DFT results

| Compound | Space group | System | Theory | Remark | Result |
|---|---|---|---|---|---|
| m-hafnia | - | selenium at the oxygen position (Se_O), on the O site with 3 Hf neighbours at a mean 2.08 Å, net spin 0 μB at charge +2 and 1 μB at charge +1 | DD-r2SCAN | it has rearranged away from the named sites; one charge is never the lowest (negative U) | configuration coordinate displacement ΔQ for the +2/+1 transition 4.96 amu^½ Å; maximum displacement of any atom between the q = +2 and q = +1 geometries 0.37 Å |
| 4H-silicon carbide | #186 | beryllium at the carbon position (Be_C), on the quasi-cubic site of C, net spin 0 μB at charge +2 and 1 μB at charge +1, in a metastable form at charge +1 | HISS | it has rearranged away from the named sites; one charge is never the lowest (negative U) | configuration coordinate displacement ΔQ for the +2/+1 transition 1.56 amu^½ Å; maximum displacement of any atom between the q = +2 and q = +1 geometries 0.16 Å |
| silicon-I | - | cobalt substitutional (Co_Si), net spin 2 μB at charge -1 and 3 μB at charge -2 | DD-r2SCAN | - | configuration coordinate displacement ΔQ for the -1/-2 transition 1.60 amu^½ Å; maximum displacement of any atom between the q = -1 and q = -2 geometries 0.09 Å |
| α-Al2O3 | R-3c | interstitial O, net spin 1 μB at charge -1 and 0 μB at charge -2 | DD-r2SCAN | one charge is never the lowest (negative U) | configuration coordinate displacement ΔQ for the -1/-2 transition 3.71 amu^½ Å; maximum displacement of any atom between the q = -1 and q = -2 geometries 0.39 Å |
| beta-Si3N4 | P63/m | Se on N's site, on the N site with 3 Si neighbours at a mean 1.74 Å, net spin 1 μB at charge -2 and 0 μB at charge -3 | DD-r2SCAN | it has rearranged away from the named sites; one charge is never the lowest (negative U) | configuration coordinate displacement ΔQ for the -2/-3 transition 7.10 amu^½ Å; maximum displacement of any atom between the q = -2 and q = -3 geometries 0.61 Å |
| V_O near the Al2O3/In0.5Ga0.5As(001) interface (As-terminated In0.5Ga0.5As) | - | 5.2 Å into the amorphous Al2O3 from interface 1, the upper As-terminated (001) face of In0.5Ga0.5As against Al2O3, at a site bonded to 3 Al | HSE06 | one site in one model; the glass itself may hold the carrier; this method missed its lab check; includes rebonding | configuration coordinate displacement ΔQ for the +1/0 transition 10.5 amu^½ Å |
| alpha-quartz silica | #154 | interstitial platinum atom (Pt_i), net spin 1 μB at charge -1 and 0 μB at charge -2, in a metastable form at charge -2 | r2SCAN | one charge is never the lowest (negative U) | configuration coordinate displacement ΔQ for the -1/-2 transition 5.74 amu^½ Å; maximum displacement of any atom between the q = -1 and q = -2 geometries 0.32 Å |
| beta-gallium(III) oxide | #12 | lithium at the gallium position (Li_Ga), on the Ga site with 4 O neighbours at a mean 1.84 Å, net spin 1 μB at charge -1 and 0 μB at charge -2, in a metastable form at charge -2 | r2SCAN | - | configuration coordinate displacement ΔQ for the -1/-2 transition 1.51 amu^½ Å; maximum displacement of any atom between the q = -1 and q = -2 geometries 0.11 Å |
| wurtzite GaN | P63mc | Sc on Ga's site next to a vacancy of Ga, net spin 2 μB at charge -1 and 1 μB at charge -2 | HISS | - | configuration coordinate displacement ΔQ for the -1/-2 transition 1.77 amu^½ Å; maximum displacement of any atom between the q = -1 and q = -2 geometries 0.11 Å |
| InGaZnO4 (IGZO) | #10 | gallium-vacancy pair (Ga_Zn–V_O), with its cations ordered, on the O site with 3 In + 1 Zn neighbours at a mean 2.12 Å, net spin 1 μB at charge +2 and 0 μB at charge +1, in a metastable form at charge +1 | HISS | one charge is never the lowest (negative U); the pair isn't bound at some charges | configuration coordinate displacement ΔQ for the +2/+1 transition 7.75 amu^½ Å; maximum displacement of any atom between the q = +2 and q = +1 geometries 0.86 Å |